orthorhombic ordered CoSi0.5Ge0.5 [Pmc2_1, No. 26], +1.6% uniaxial strain along [100] | LDA | density of electronic states g(E) within roughly 0.2 eV on either side of the Fermi level 0.719 states/eV per atom
In2GaAlP4 [Cm], -1% biaxial strain in the (001) plane | GFN1-xTB (tight binding) | average volume per atom 23.6 Å³ per atom
Pd2Cu2InSnBi2 [P3m1], +3.38% shear strain between [1-100] and [0001] | r2SCAN | density of electronic states g(E) within roughly 0.2 eV on either side of the Fermi level 0.342 states/eV per atom | strain energy 3.477 meV per atom | shear component of the stress tensor 1.606 GPa
Nb2VTaS8, two-dimensional (2D) nanosheet, +1.2% biaxial strain in its plane | PBE (remark: doubtful) | spin polarisation of the electronic states near the Fermi level 32.84 %
GaAl6As6Sb [R3m], -1.5% biaxial strain in the (0001) plane | GFN1-xTB (tight binding) | strain energy 4.085 meV per atom | average of the two in-plane principal stresses (tension taken as positive) -1.982 GPa
brezinaite (Cr3S4) [C2/m] | HSE06 (remark: not the ground state) | largest atomic spin magnetic moment 3.288 μB; vs lab value: ordered moment = 2.3 μB (monoclinic, for Cr, neutron diffraction)
monoclinic Zn4CdMgO6 [Cm, No. 8] | SevenNet-l3i5 (machine-learned potential) (remark: without LO-TO splitting) | ω_max(Γ) 559 cm⁻¹
rhombohedral GaIn2ScO6 [R3, No. 146], +1.5% biaxial strain in the (0001) plane, other dimensions held | PBEsol | mean NN distance 2.067 Å | shortest bond length from Sc to its first coordination sphere 2.106 Å | largest Sc–ligand distance in the first coordination shell 2.189 Å
monoclinic Ga3ScO6 [Cm, No. 8] | MACE-MPA-0 (machine-learned potential) | average volume per atom 10.9 Å³ per atom
chlorargyrite (AgCl), +3% biaxial strain in the (110) plane | PBE | wavenumber of the lowest-lying optical phonon at the Brillouin zone centre (negative if imaginary) 53.51 cm⁻¹ | average high-frequency dielectric constant 4.904 | mean long-wavelength refractive index 2.215; vs lab value: unstrained AgCl (Fm-3m): electronic permittivity = 4 (square of refractive index); unstrained AgCl (rock salt (B1), Fm-3m): refractive index = 2.0622 (at 589 nm)
BiSb3Se6, sheet | PBEsol | ionisation energy 5.50 eV
orthorhombic AlIn2N3 [Cmc2_1, No. 36], -2.4% biaxial strain in the (100) plane, other dimensions held | HSE06 | theoretical minimum direct band gap 2.167 eV
orthorhombic TaPb2ScO6 [Pmm2, No. 25] | r2SCAN (remark: doubtful) | hole effective mass mh* harmonically averaged over directions 0.719 m₀
fluorite-type CoSi2 [Fm-3m], -1.5% biaxial strain in the (001) plane | GFN1-xTB (tight binding) | wavenumber of the lowest-lying optical phonon at the Brillouin zone centre (negative if imaginary) 286.8 cm⁻¹
BaCaTi2O6 [Imm2] | rigid-ion Morse (force field) (remark: doubtful) | average volume per atom 12.2 Å³ per atom
CdMn3Te4 [P-3m1], at 6 GPa | optB86b-vdW | density of electronic states g(E) within roughly 0.2 eV on either side of the Fermi level 0.553 states/eV per atom | spin polarisation of the electronic states near the Fermi level 16.95 % | largest atomic spin magnetic moment 3.683 μB